Relaxed structures from a DFT study of the reaction GeH3SiH3(g) + H* → SiH3* + GeH4(g) (exchange with a surface group; the molecule's Si atom gives one of its own H atoms to the leaving group, and takes the surface's) at a surface Ge atom on H-covered Ge(001)-2×1

They can include metastable forms and reference structures, such as a clean host or a free molecule. Learned potentials proposed many of the starting structures, and made any amorphous part.

A slab (Ge113H54Si), relaxed in r2SCAN+rVV10 with the first 64 atoms held:
168
Lattice="16.001 0 0 0 16.001 0 0 0 27.5" pbc="T T F"
H 2 0.829 6
H 6 0.829 6
H 10.001 0.829 6
H 14.001 0.829 6
H 2 3.171 6
H 6 3.171 6
H 10.001 3.171 6
H 14.001 3.171 6
H 2 4.829 6
H 6 4.829 6
H 10.001 4.829 6
H 14.001 4.829 6
H 2 7.171 6
H 6 7.171 6
H 10.001 7.171 6
H 14.001 7.171 6
H 2 8.83 6
H 6 8.83 6
H 10.001 8.83 6
H 14.001 8.83 6
H 2 11.172 6
H 6 11.172 6
H 10.001 11.172 6
H 14.001 11.172 6
H 2 12.83 6
H 6 12.83 6
H 10.001 12.83 6
H 14.001 12.83 6
H 2 15.172 6
H 6 15.172 6
H 10.001 15.172 6
H 14.001 15.172 6
Ge 2 2 7
Ge 6 2 7
Ge 10.001 2 7
Ge 14.001 2 7
Ge 2 6 7
Ge 6 6 7
Ge 10.001 6 7
Ge 14.001 6 7
Ge 2 10.001 7
Ge 6 10.001 7
Ge 10.001 10.001 7
Ge 14.001 10.001 7
Ge 2 14.001 7
Ge 6 14.001 7
Ge 10.001 14.001 7
Ge 14.001 14.001 7
Ge 0 2 8.414
Ge 4 2 8.414
Ge 8.001 2 8.414
Ge 12.001 2 8.414
Ge 0 6 8.414
Ge 4 6 8.414
Ge 8.001 6 8.414
Ge 12.001 6 8.414
Ge 0 10.001 8.414
Ge 4 10.001 8.414
Ge 8.001 10.001 8.414
Ge 12.001 10.001 8.414
Ge 0 14.001 8.414
Ge 4 14.001 8.414
Ge 8.001 14.001 8.414
Ge 12.001 14.001 8.414
Ge 4.031 0 9.822
Ge 7.969 0 9.822
Ge 12.032 0 9.823
Ge 15.969 0 9.823
Ge 4.03 3.999 9.82
Ge 7.97 4 9.82
Ge 12.033 4 9.824
Ge 15.968 4.001 9.824
Ge 4.031 8 9.822
Ge 7.97 8.001 9.822
Ge 12.033 8 9.824
Ge 15.969 8 9.824
Ge 4.03 12.002 9.82
Ge 7.97 12.002 9.82
Ge 12.034 12 9.823
Ge 15.968 12.001 9.823
Ge 2 0 11.15
Ge 10.001 0 11.15
Ge 1.999 3.999 11.148
Ge 10.001 3.999 11.148
Ge 2 12.002 11.147
Ge 10.001 12.002 11.147
Ge 2 8 11.15
Ge 10.001 8 11.15
Ge 6 0 11.319
Ge 14.001 0 11.323
Ge 6 3.996 11.313
Ge 14.001 4.003 11.326
Ge 6 8.001 11.317
Ge 14.001 8 11.325
Ge 6 12.005 11.313
Ge 14.001 11.998 11.326
Ge 2 2 12.513
Ge 10.001 2 12.513
Ge 1.998 5.998 12.512
Ge 10.001 5.998 12.512
Ge 2 10.003 12.51
Ge 10 10.003 12.51
Ge 2 14.001 12.513
Ge 10 14.001 12.513
Ge 6 2 12.78
Ge 14 2.001 12.786
Ge 6 5.994 12.77
Ge 14 6.004 12.794
Ge 6 10.007 12.77
Ge 14.001 9.997 12.792
Ge 6 14.001 12.781
Ge 14.001 14 12.786
Ge 0.119 2.001 14.075
Ge 3.883 1.999 14.071
Ge 8.117 2 14.071
Ge 11.881 2.001 14.075
Ge 0.122 5.999 14.082
Ge 3.889 5.993 14.061
Ge 8.111 5.993 14.061
Ge 11.878 5.998 14.081
Ge 0.123 10.002 14.077
Ge 3.89 10.008 14.061
Ge 8.111 10.008 14.061
Ge 11.878 10.002 14.078
Ge 0.119 14 14.075
Ge 3.883 14.001 14.071
Ge 8.117 14.001 14.071
Ge 11.881 13.999 14.075
Ge 0.754 0 15.334
Ge 3.249 0 15.332
Ge 8.751 0 15.332
Ge 11.246 0 15.334
Ge 0.757 3.999 15.34
Ge 3.252 4 15.332
Ge 8.747 4 15.332
Ge 11.242 3.998 15.34
Ge 0.793 8.002 15.317
Ge 3.28 8.001 15.314
Ge 8.72 8.001 15.314
Ge 11.207 8.001 15.318
Ge 0.757 12.001 15.338
Ge 3.252 12 15.332
Ge 8.749 12.001 15.332
Ge 11.244 12.001 15.339
H 13.99 6.207 16.594
H 14.002 9.648 16.571
H 0.22 -0.001 16.776
H 3.787 0 16.774
H 8.213 0 16.774
H 11.78 0 16.777
H 0.224 3.995 16.783
H 3.794 4.004 16.772
H 8.206 4.003 16.772
H 11.775 3.997 16.783
H 0.312 8.007 16.78
H 3.808 8.002 16.759
H 8.193 8.001 16.759
H 11.688 8.003 16.781
H 0.221 12 16.78
H 3.793 11.998 16.772
H 8.207 11.997 16.772
H 11.779 12.002 16.781
Ge 14.011 6.776 18.014
Si 14.001 9.153 17.974
H 12.787 6.231 18.747
H 15.262 6.241 18.706
H 12.789 9.677 18.654
H 15.204 9.687 18.661

A slab (Ge113H54Si), relaxed in r2SCAN+rVV10 with the first 64 atoms held:
168
Lattice="16.001 0 0 0 16.001 0 0 0 27.5" pbc="T T F"
H 2 0.829 6
H 6 0.829 6
H 10.001 0.829 6
H 14.001 0.829 6
H 2 3.171 6
H 6 3.171 6
H 10.001 3.171 6
H 14.001 3.171 6
H 2 4.829 6
H 6 4.829 6
H 10.001 4.829 6
H 14.001 4.829 6
H 2 7.171 6
H 6 7.171 6
H 10.001 7.171 6
H 14.001 7.171 6
H 2 8.83 6
H 6 8.83 6
H 10.001 8.83 6
H 14.001 8.83 6
H 2 11.172 6
H 6 11.172 6
H 10.001 11.172 6
H 14.001 11.172 6
H 2 12.83 6
H 6 12.83 6
H 10.001 12.83 6
H 14.001 12.83 6
H 2 15.172 6
H 6 15.172 6
H 10.001 15.172 6
H 14.001 15.172 6
Ge 2 2 7
Ge 6 2 7
Ge 10.001 2 7
Ge 14.001 2 7
Ge 2 6 7
Ge 6 6 7
Ge 10.001 6 7
Ge 14.001 6 7
Ge 2 10.001 7
Ge 6 10.001 7
Ge 10.001 10.001 7
Ge 14.001 10.001 7
Ge 2 14.001 7
Ge 6 14.001 7
Ge 10.001 14.001 7
Ge 14.001 14.001 7
Ge 0 2 8.414
Ge 4 2 8.414
Ge 8.001 2 8.414
Ge 12.001 2 8.414
Ge 0 6 8.414
Ge 4 6 8.414
Ge 8.001 6 8.414
Ge 12.001 6 8.414
Ge 0 10.001 8.414
Ge 4 10.001 8.414
Ge 8.001 10.001 8.414
Ge 12.001 10.001 8.414
Ge 0 14.001 8.414
Ge 4 14.001 8.414
Ge 8.001 14.001 8.414
Ge 12.001 14.001 8.414
Ge 4.031 0 9.822
Ge 7.969 0 9.822
Ge 12.034 0.001 9.82
Ge 15.971 0 9.822
Ge 4.03 4 9.821
Ge 7.969 4 9.821
Ge 12.034 3.999 9.82
Ge 15.97 4 9.822
Ge 4.031 8.001 9.823
Ge 7.969 8.001 9.823
Ge 12.031 8.001 9.823
Ge 15.97 8.001 9.823
Ge 4.031 12 9.823
Ge 7.969 12 9.823
Ge 12.031 11.999 9.823
Ge 15.97 12 9.823
Ge 2.001 -0.001 11.149
Ge 10.003 0.003 11.144
Ge 2 4 11.149
Ge 10.003 3.998 11.144
Ge 2 8.001 11.151
Ge 10 8.004 11.151
Ge 2 11.999 11.151
Ge 10 11.998 11.151
Ge 5.999 0 11.319
Ge 14.002 0.001 11.319
Ge 5.998 3.999 11.317
Ge 14.001 4 11.32
Ge 6 8.004 11.323
Ge 14 8.001 11.321
Ge 6 11.999 11.322
Ge 14 11.999 11.321
Ge 2 2 12.512
Ge 10.001 2 12.511
Ge 2 6 12.512
Ge 10.006 5.997 12.504
Ge 2.002 10 12.516
Ge 9.996 10.001 12.522
Ge 2.001 14 12.513
Ge 10.006 14.004 12.504
Ge 6 2 12.781
Ge 14.001 2 12.782
Ge 5.996 5.999 12.777
Ge 14.001 6 12.782
Ge 5.999 10.002 12.792
Ge 13.998 9.999 12.785
Ge 5.997 14.001 12.779
Ge 14.002 14.002 12.78
Ge 0.118 2 14.072
Ge 3.882 1.999 14.072
Ge 8.118 2.001 14.07
Ge 11.882 2 14.071
Ge 0.117 6 14.072
Ge 3.882 6 14.072
Ge 8.119 5.993 14.052
Ge 11.883 5.999 14.071
Ge 0.116 10 14.072
Ge 3.882 10 14.082
Ge 8.113 10.004 14.09
Ge 11.881 9.999 14.078
Ge 0.117 14.002 14.07
Ge 3.882 13.999 14.075
Ge 8.121 14.008 14.055
Ge 11.885 14.003 14.068
Ge 0.752 0 15.332
Ge 3.247 0 15.333
Ge 8.752 -0.001 15.328
Ge 11.247 0 15.331
Ge 0.752 4 15.332
Ge 3.247 3.999 15.332
Ge 8.752 4.002 15.328
Ge 11.247 4 15.331
Ge 0.751 7.999 15.333
Ge 3.246 7.998 15.338
Ge 8.751 7.983 15.319
Ge 11.245 7.996 15.337
Ge 0.748 12.001 15.331
Ge 3.241 12.001 15.338
Ge 8.76 12.021 15.323
Ge 11.252 12.006 15.333
H 6.151 9.944 16.681
H 0.215 -0.001 16.774
H 3.783 0.001 16.775
H 11.782 -0.001 16.773
H 0.216 3.999 16.775
H 3.783 4.001 16.774
H 8.212 4.01 16.769
H 11.78 4.001 16.774
H 8.197 7.925 16.753
H 0.213 7.997 16.774
H 3.779 7.992 16.781
H 11.772 7.991 16.782
H 0.21 12.002 16.773
H 3.765 12.005 16.784
H 11.783 12.011 16.777
H 8.225 12.079 16.764
H 8.213 15.993 16.769
H 9.532 10.035 17.964
Ge 6.317 10.255 18.169
H 6.023 11.739 18.368
H 5.259 9.461 18.932
Si 8.486 9.727 18.972
H 8.575 8.289 19.327
H 8.751 10.536 20.19

A slab (Ge113H54Si), relaxed in r2SCAN+rVV10 with the first 64 atoms held:
168
Lattice="16.001 0 0 0 16.001 0 0 0 27.5" pbc="T T F"
H 2 0.829 6
H 6 0.829 6
H 10.001 0.829 6
H 14.001 0.829 6
H 2 3.171 6
H 6 3.171 6
H 10.001 3.171 6
H 14.001 3.171 6
H 2 4.829 6
H 6 4.829 6
H 10.001 4.829 6
H 14.001 4.829 6
H 2 7.171 6
H 6 7.171 6
H 10.001 7.171 6
H 14.001 7.171 6
H 2 8.83 6
H 6 8.83 6
H 10.001 8.83 6
H 14.001 8.83 6
H 2 11.172 6
H 6 11.172 6
H 10.001 11.172 6
H 14.001 11.172 6
H 2 12.83 6
H 6 12.83 6
H 10.001 12.83 6
H 14.001 12.83 6
H 2 15.172 6
H 6 15.172 6
H 10.001 15.172 6
H 14.001 15.172 6
Ge 2 2 7
Ge 6 2 7
Ge 10.001 2 7
Ge 14.001 2 7
Ge 2 6 7
Ge 6 6 7
Ge 10.001 6 7
Ge 14.001 6 7
Ge 2 10.001 7
Ge 6 10.001 7
Ge 10.001 10.001 7
Ge 14.001 10.001 7
Ge 2 14.001 7
Ge 6 14.001 7
Ge 10.001 14.001 7
Ge 14.001 14.001 7
Ge 0 2 8.414
Ge 4 2 8.414
Ge 8.001 2 8.414
Ge 12.001 2 8.414
Ge 0 6 8.414
Ge 4 6 8.414
Ge 8.001 6 8.414
Ge 12.001 6 8.414
Ge 0 10.001 8.414
Ge 4 10.001 8.414
Ge 8.001 10.001 8.414
Ge 12.001 10.001 8.414
Ge 0 14.001 8.414
Ge 4 14.001 8.414
Ge 8.001 14.001 8.414
Ge 12.001 14.001 8.414
Ge 4.032 0 9.823
Ge 7.969 0 9.823
Ge 12.032 0 9.823
Ge 15.969 0 9.823
Ge 4.031 4 9.822
Ge 7.968 4 9.822
Ge 12.033 4 9.821
Ge 15.97 4 9.822
Ge 4.032 8.001 9.823
Ge 7.969 8.001 9.823
Ge 12.032 8.001 9.823
Ge 15.969 8.001 9.823
Ge 4.031 12.001 9.823
Ge 7.968 12.001 9.822
Ge 12.032 12.001 9.822
Ge 15.97 12.001 9.822
Ge 2 0 11.149
Ge 10.001 0 11.15
Ge 2 4 11.149
Ge 10.001 3.998 11.146
Ge 2 8.001 11.15
Ge 2 12.001 11.15
Ge 10 12.003 11.147
Ge 10 8.001 11.151
Ge 6.001 0 11.321
Ge 14 0 11.321
Ge 6 4 11.32
Ge 14.001 3.999 11.32
Ge 6.001 8.001 11.321
Ge 14 8 11.321
Ge 6 12.001 11.32
Ge 14.001 12.001 11.32
Ge 2 2 12.513
Ge 10.001 2.001 12.513
Ge 2 6 12.513
Ge 10.001 5.996 12.509
Ge 2 10.001 12.513
Ge 9.999 10.004 12.511
Ge 2 14.001 12.513
Ge 10 14.001 12.512
Ge 6.001 2 12.783
Ge 14 2 12.784
Ge 5.999 6 12.782
Ge 14.001 5.999 12.782
Ge 6 10.001 12.784
Ge 14 10.001 12.783
Ge 6 14.001 12.783
Ge 14 14.001 12.783
Ge 0.118 2 14.072
Ge 3.882 2 14.072
Ge 8.119 2.002 14.073
Ge 11.882 2.001 14.074
Ge 0.118 6 14.073
Ge 3.882 6 14.073
Ge 8.119 5.995 14.067
Ge 11.882 5.996 14.068
Ge 0.118 10.001 14.073
Ge 3.882 10.001 14.073
Ge 8.118 10.005 14.073
Ge 11.881 10.005 14.071
Ge 0.117 14.001 14.072
Ge 3.882 14.001 14.073
Ge 8.119 14 14.072
Ge 11.882 14 14.072
Ge 0.752 0 15.333
Ge 3.247 0 15.333
Ge 8.753 0 15.332
Ge 11.248 0 15.333
Ge 0.752 4 15.333
Ge 3.247 4 15.333
Ge 8.753 4.001 15.338
Ge 11.248 4.001 15.339
Ge 0.752 8 15.334
Ge 3.247 8 15.334
Ge 8.752 7.997 15.321
Ge 11.251 7.999 15.322
Ge 0.752 12.001 15.334
Ge 3.247 12.001 15.334
Ge 8.752 12.003 15.339
Ge 11.248 12.002 15.339
H 0.216 -0.001 16.775
H 3.783 0 16.776
H 8.217 -0.001 16.775
H 11.783 -0.001 16.775
H 0.216 4 16.776
H 3.784 4.001 16.776
H 8.21 4.001 16.777
H 11.789 4.002 16.779
H 0.215 7.999 16.775
H 3.784 8.001 16.776
H 8.188 7.988 16.752
H 11.815 8 16.753
H 0.215 12 16.776
H 3.784 12.002 16.776
H 8.209 12.008 16.778
H 11.792 12.007 16.778
H 10.052 9.9 17.805
H 9.899 6.182 18.054
H 8.107 9.331 19.118
Si 9.589 9.273 19.069
Ge 10.336 7.032 19.244
H 11.858 6.973 19.331
H 10.135 10.054 20.209
H 9.767 6.397 20.511

A slab (Ge112H50Si), relaxed in r2SCAN+rVV10 with the first 64 atoms held:
163
Lattice="16.001 0 0 0 16.001 0 0 0 27.5" pbc="T T F"
H 2 0.829 6
H 6 0.829 6
H 10.001 0.829 6
H 14.001 0.829 6
H 2 3.171 6
H 6 3.171 6
H 10.001 3.171 6
H 14.001 3.171 6
H 2 4.829 6
H 6 4.829 6
H 10.001 4.829 6
H 14.001 4.829 6
H 2 7.171 6
H 6 7.171 6
H 10.001 7.171 6
H 14.001 7.171 6
H 2 8.83 6
H 6 8.83 6
H 10.001 8.83 6
H 14.001 8.83 6
H 2 11.172 6
H 6 11.172 6
H 10.001 11.172 6
H 14.001 11.172 6
H 2 12.83 6
H 6 12.83 6
H 10.001 12.83 6
H 14.001 12.83 6
H 2 15.172 6
H 6 15.172 6
H 10.001 15.172 6
H 14.001 15.172 6
Ge 2 2 7
Ge 6 2 7
Ge 10.001 2 7
Ge 14.001 2 7
Ge 2 6 7
Ge 6 6 7
Ge 10.001 6 7
Ge 14.001 6 7
Ge 2 10.001 7
Ge 6 10.001 7
Ge 10.001 10.001 7
Ge 14.001 10.001 7
Ge 2 14.001 7
Ge 6 14.001 7
Ge 10.001 14.001 7
Ge 14.001 14.001 7
Ge 0 2 8.414
Ge 4 2 8.414
Ge 8.001 2 8.414
Ge 12.001 2 8.414
Ge 0 6 8.414
Ge 4 6 8.414
Ge 8.001 6 8.414
Ge 12.001 6 8.414
Ge 0 10.001 8.414
Ge 4 10.001 8.414
Ge 8.001 10.001 8.414
Ge 12.001 10.001 8.414
Ge 0 14.001 8.414
Ge 4 14.001 8.414
Ge 8.001 14.001 8.414
Ge 12.001 14.001 8.414
Ge 4.031 0 9.822
Ge 7.969 0 9.822
Ge 12.032 -0.001 9.822
Ge 15.969 0 9.823
Ge 4.031 4 9.823
Ge 7.969 4.001 9.822
Ge 12.033 4 9.822
Ge 15.97 4 9.822
Ge 4.032 8.001 9.822
Ge 7.969 8.001 9.822
Ge 12.032 8 9.822
Ge 15.969 8.001 9.823
Ge 4.031 12.001 9.823
Ge 7.969 12.001 9.822
Ge 12.033 12.001 9.822
Ge 15.97 12 9.823
Ge 2 0 11.149
Ge 10 0 11.149
Ge 2 4 11.149
Ge 10.001 3.999 11.148
Ge 2 8.001 11.149
Ge 10.001 8.001 11.149
Ge 2 12 11.15
Ge 10.001 12.002 11.147
Ge 6 0 11.32
Ge 14 0 11.321
Ge 6 4.001 11.321
Ge 14.001 4 11.32
Ge 6 8.001 11.319
Ge 14 8 11.32
Ge 6 12 11.321
Ge 14.001 12.001 11.32
Ge 2 2 12.512
Ge 10.001 2 12.511
Ge 2 6.001 12.512
Ge 10.003 5.999 12.51
Ge 2.001 10.001 12.514
Ge 10.003 10.002 12.51
Ge 2 14.001 12.512
Ge 9.999 14.001 12.512
Ge 6 2 12.782
Ge 14 2 12.783
Ge 5.999 6.002 12.782
Ge 13.999 6 12.782
Ge 6 10 12.783
Ge 14 10.001 12.782
Ge 6 14.001 12.782
Ge 14 14.001 12.783
Ge 0.118 2 14.071
Ge 3.882 2 14.072
Ge 8.118 2.001 14.07
Ge 11.882 2 14.073
Ge 0.117 6 14.07
Ge 3.882 6.001 14.073
Ge 8.121 6.006 14.066
Ge 11.881 5.999 14.072
Ge 0.117 10.001 14.072
Ge 3.882 9.999 14.075
Ge 8.121 9.996 14.066
Ge 11.882 10.002 14.073
Ge 0.118 14.001 14.072
Ge 3.882 14.001 14.072
Ge 8.118 14 14.072
Ge 11.881 14.001 14.072
Ge 0.752 0 15.333
Ge 3.248 0 15.333
Ge 8.752 0.001 15.332
Ge 11.247 0 15.333
Ge 0.753 4.001 15.331
Ge 3.248 4.001 15.332
Ge 8.749 4.003 15.33
Ge 11.244 4 15.333
Ge 0.749 8 15.331
Ge 3.244 8 15.335
Ge 11.24 8 15.328
Ge 0.752 12.001 15.333
Ge 3.248 12.001 15.334
Ge 8.75 11.997 15.331
Ge 11.245 12.002 15.334
Ge 8.74 8.001 15.353
H 0.216 0 16.775
H 3.783 0.001 16.775
H 8.216 0 16.774
H 11.781 0 16.776
H 0.218 4 16.773
H 3.784 4.003 16.774
H 8.213 3.997 16.772
H 11.778 4.003 16.776
H 0.21 7.999 16.772
H 3.77 8 16.78
H 11.777 8 16.772
H 0.216 12 16.775
H 3.784 12.002 16.776
H 8.214 11.997 16.773
H 11.784 12.007 16.776
Si 7.912 8.008 17.577
H 6.428 8.072 17.567
H 8.34 6.774 18.284
H 8.441 9.191 18.304
